Calculated properties

Within TASK, nitrogen substituting for oxygen near the interface of amorphous Al2O3 on amorphous InGa3Zn2O8 (mixed Al/Ga/Zn coordination (1/1/1), 0.2 Å inside a-InGa3Zn2O8 from interface 1) (remark: one site in one model; the same calculation in HSE06 missed its lab check) is found to have a thermodynamic charge-state transition energy (0/-1) measured from the valence band top of amorphous InGa3Zn2O8 of 1.39 eV. an O vacancy with added 2 H near the interface of amorphous HfO2 on amorphous InGa3Zn2O8 (0.7 Å into the amorphous InGa3Zn2O8 from interface 1) was studied in HISS (remark: one site in one model; one charge is only metastable; the passivant doesn't stay bonded at the defect; includes a wider rearrangement of the stack; the same calculation in HSE06 missed its lab check), where its thermodynamic charge-state transition energy (+4/+3) measured from the valence band top of amorphous InGa3Zn2O8 equals 5.30 eV.